DFT results

r2SCAN run on SiO₂ (No. 122) finished: frequency of the most intense Raman mode = 333 cm-1, percentage contribution of the strongest mode to the total integrated Raman intensity = 82, scattering efficiency per unit path length and solid angle of the strongest Raman peak = 49 ×10⁻⁹ per cm per sr, differential Raman cross section per unit volume summed over all lines = 60 ×10⁻⁹ per cm per sr, mean ε_∞ = 2.15 [measured: SiO2 (α-quartz, P3121): electronic permittivity 2.4]
r²SCAN+rVV10 and r²SCAN run on BaAg₂GeSe₂S₂ (No. 5) finished: frequency of the most intense Raman mode = 247 cm-1, percentage contribution of the strongest mode to the total integrated Raman intensity = 36, scattering efficiency per unit path length and solid angle of the strongest Raman peak = 2900 ×10⁻⁹ per cm per sr, differential Raman cross section per unit volume summed over all lines = 8000 ×10⁻⁹ per cm per sr, mean ε_∞ = 6.55
r2SCAN run on La3CuSiS7 (P63) finished: frequency of the most intense Raman mode = 395 cm-1, percentage contribution of the strongest mode to the total integrated Raman intensity = 22, scattering efficiency per unit path length and solid angle of the strongest Raman peak = 320 ×10⁻⁹ per cm per sr, differential Raman cross section per unit volume summed over all lines = 1500 ×10⁻⁹ per cm per sr, mean ε_∞ = 6.49
r²SCAN+rVV10 and r²SCAN run on ZrTe₅ (No. 8) finished: frequency of the most intense Raman mode = 80 cm-1, percentage contribution of the strongest mode to the total integrated Raman intensity = 39, scattering efficiency per unit path length and solid angle of the strongest Raman peak = 620000 ×10⁻⁹ per cm per sr, differential Raman cross section per unit volume summed over all lines = 1.6e+06 ×10⁻⁹ per cm per sr, mean ε_∞ = 21.57
r2SCAN run on La₂MoO₆ (No. 121) finished: frequency of the most intense Raman mode = 954 cm-1, percentage contribution of the strongest mode to the total integrated Raman intensity = 30, scattering efficiency per unit path length and solid angle of the strongest Raman peak = 290 ×10⁻⁹ per cm per sr, differential Raman cross section per unit volume summed over all lines = 990 ×10⁻⁹ per cm per sr, mean ε_∞ = 3.87
r²SCAN+rVV10 and r²SCAN run on SrBi₄S₇ (No. 8) finished: frequency of the most intense Raman mode = 198 cm-1, percentage contribution of the strongest mode to the total integrated Raman intensity = 14, scattering efficiency per unit path length and solid angle of the strongest Raman peak = 3400 ×10⁻⁹ per cm per sr, differential Raman cross section per unit volume summed over all lines = 24000 ×10⁻⁹ per cm per sr, mean ε_∞ = 9.86
r2SCAN run on LaInO₃ (No. 185) finished: frequency of the most intense Raman mode = 584 cm-1, percentage contribution of the strongest mode to the total integrated Raman intensity = 27, scattering efficiency per unit path length and solid angle of the strongest Raman peak = 160 ×10⁻⁹ per cm per sr, differential Raman cross section per unit volume summed over all lines = 580 ×10⁻⁹ per cm per sr, mean ε_∞ = 4.18
r²SCAN+rVV10 and r²SCAN run on CdZn₂Se₃ (No. 9) finished: frequency of the most intense Raman mode = 57 cm-1, percentage contribution of the strongest mode to the total integrated Raman intensity = 22, scattering efficiency per unit path length and solid angle of the strongest Raman peak = 68 ×10⁻⁹ per cm per sr, differential Raman cross section per unit volume summed over all lines = 310 ×10⁻⁹ per cm per sr, mean ε_∞ = 6.47
r²SCAN+rVV10 and r²SCAN run on AgInGeS₄ (No. 82) finished: frequency of the most intense Raman mode = 283 cm-1, percentage contribution of the strongest mode to the total integrated Raman intensity = 50, scattering efficiency per unit path length and solid angle of the strongest Raman peak = 2800 ×10⁻⁹ per cm per sr, differential Raman cross section per unit volume summed over all lines = 5500 ×10⁻⁹ per cm per sr, mean ε_∞ = 5.75
r2SCAN run on Ni₂TiAl (No. 225) finished: frequency of the most intense Raman mode = 105 cm-1
r2SCAN run on Ba2GaNbO6 (Fm-3m) finished: frequency of the most intense Raman mode = 423 cm-1, percentage contribution of the strongest mode to the total integrated Raman intensity = 38, scattering efficiency per unit path length and solid angle of the strongest Raman peak = 100 ×10⁻⁹ per cm per sr, differential Raman cross section per unit volume summed over all lines = 270 ×10⁻⁹ per cm per sr, mean ε_∞ = 4.71
r²SCAN+rVV10 and r²SCAN run on PbSe₂ (No. 205) finished: frequency of the most intense Raman mode = 119 cm-1, percentage contribution of the strongest mode to the total integrated Raman intensity = 70, scattering efficiency per unit path length and solid angle of the strongest Raman peak = 67000 ×10⁻⁹ per cm per sr, differential Raman cross section per unit volume summed over all lines = 95000 ×10⁻⁹ per cm per sr, mean ε_∞ = 11.25